Simulation summary

At the PBEsol level, Y8Si3Ge5O28 [P1] shows a low-frequency dielectric constant of 11.

According to PBEsol, platinum trifluoride [P321] has a volumetric mass density of 6.662 g/cc, a mean nearest-neighbour distance of 2.017 Å, a lattice parameter a of 5.479 Å, a unit-cell edge length c of 7.249 Å and a mean Pt–neighbor distance (6 nearest neighbors) of 2.038 Å.

At the rSCAN level, Rh₂PdAl₃ [P4/mmm] shows a formation enthalpy of -1.1 eV atom⁻¹.

According to r2SCAN, Mg₆ZnAl [C2/m] has a lattice parameter a of 6.118 Å, a b lattice parameter of 6.119 Å and a unit-cell edge length c of 9.174 Å.

At the r2SCAN level, a neutral V_Ba center (site 1 of 2) in Ba₂RuAlO₆ [R3̄m] (40-atom supercell, elemental reference states) (remark: not the ground state) shows a defect formation enthalpy ΔHf of 8.8 eV.

According to HSE03, Ba₆GaSb₂ [P31m] has a density of states within about 0.4 eV of the Fermi energy of 0.900 states/eV per atom.

According to LDA, Ag₄Sn (101) [I4/m] (t_film = 3.5 Å) (remark: doubtful: it includes the strain energy of another functional's geometry) has a surface energy per unit area of 1.2 J/m^2.

At the LDA level, Cd₄ZnS₄Se (112̄0) [R3m] (t_film = 6.1 Å) shows an electron affinity (EA) of 4.3 eV.